Computed values

DFT (r2SCAN) gives the (10-10) surface of Ti2SnN (space group P63/mmc) an electron work function of 3.61 eV. r2SCAN+rVV10 gives the (100) surface of Tb2MgNi2 (space group P4/mbm) (no spin) an electron work function of 3.51 eV. DFT (r2SCAN) gives the (100) surface of Hf2ZrO (space group Cmmm) an electron work function of 3.83 eV. DFT (r2SCAN) gives the (11-20) surface of Mg3Rh4Cd (space group R-3m) an electron work function of 4.39 eV. r2SCAN+rVV10 predicts that a (001) slab of monoclinic Nb₂CuSi₂ (space group C2/m, no. 12) has an electron work function of 4.88 eV. DFT (r2SCAN) predicts that the (001) surface of LiTiGa6 (space group P4/mmm) has an electron work function of 3.11 eV. DFT (r2SCAN) predicts that a (111) slab of orthorhombic Li₆Au (space group Cmcm, no. 63) has an electron work function of 3.00 eV. DFT (r2SCAN) gives a (10-12) slab of hexagonal Mn₅Ga₃ (space group P6₃/mcm, no. 193) an electron work function of 4.39 eV. DFT (r2SCAN) gives a (111) slab of tetragonal OsAl₃ (space group P4₂/mnm, no. 136) an electron work function of 4.33 eV. DFT (r2SCAN) gives a (01-12) slab of rhombohedral Sb₃Te₂ (space group R-3m, no. 166) an electron work function of 4.27 eV. DFT (PBEsol) predicts that a (112) slab of tetragonal TiNi₆Ga (space group P4/mmm, no. 123) (without spin polarization) has an electron work function of 4.95 eV. DFT (r2SCAN) predicts that the (013) surface of Sr3Cu4Ge4 (space group Immm) has an electron work function of 2.99 eV.